Calculated properties

| Compound | Symmetry | Theory | Result |
|---|---|---|---|
| Sn3ZnPd4Y2 | P-4m2 | r2SCAN meta-GGA | density of states at the Fermi level with spin-orbit coupling 0.51 per eV per atom |
| Hf3SiC2 | P6_3/mmc | r2SCAN meta-GGA | density of states at the Fermi level with spin-orbit coupling 0.26 per eV per atom; E_coh (SOC) 7.28 eV atom⁻¹ |
| Y3AsTe2 | C2/m | r²SCAN+rVV10 | density of states at the Fermi level with spin-orbit coupling 0.40 per eV per atom |
| MnHf6Ge2 | P-62m | r2SCAN meta-GGA | density of states at the Fermi level with spin-orbit coupling 0.56 per eV per atom |